According to DFT-PBEsol, CoNiSi<sub>4</sub> (space group R-3m, #166) (+1% uniaxial strain along [11-20]) has a volume of 13 Å³/atom.
At the MS2 level, γ-HMnO2 (space group P21/c) (at 8 GPa) shows a calculated band gap of 1.2 eV.
According to DFT-PBE, Ba<sub>2</sub>TiTaO<sub>6</sub> (space group P4/mmm, #123) (+1% biaxial strain in the (100) plane) has a volume of 14 Å³/atom.
According to DFT-PBEsol, FePt (space group Imm2) has a density of 15.51 g/cm³, a mean distance to the nearest neighbour of 2.623 Å, a lattice constant a of 3.773 Å, a lattice constant b of 3.778 Å, a lattice constant c of 15.07 Å and a mean distance from the Fe site to its 12 nearest neighbours of 2.657 Å. Experimentally, FePt (tetraferroplatinum, P4/mmm) has a density of 15.07 g/cm³.